First-principles data

## mercurous tungstate [C2/c], temperature: 900, carriers: holes, doping: 19
r2SCAN+U results
AMSET p-type PF_best/PF_worst at 900 K and the optimal doping for the best axis: 3.9
maximum p-type thermoelectric figure of merit at 900 K (assumed κL): 0.25
hole deformation potential: 4.1 eV
optical dielectric constant (AMSET input): 5.6
εs (AMSET input): 16.0

## CuZn2GaTe4 [I-42m], temperature: 900, carriers: holes, doping: 19
DFT-r2SCAN results
AMSET p-type PF_best/PF_worst at 900 K and the optimal doping for the best axis: 1.1
maximum p-type thermoelectric figure of merit at 900 K (assumed κL): 1.10
hole deformation potential: 1.9 eV
optical dielectric constant (AMSET input): 9.4
εs (AMSET input): 11.7
effective phonon energy for polar optical scattering: 24 meV